Computed values

According to DD-RSH-CAM, magnesium in an interstitial position (Mg(i)) in zinc-blende CdTe (No. 216) has a dNN(Mg–Te) at q = +2 of 2.77 angstrom.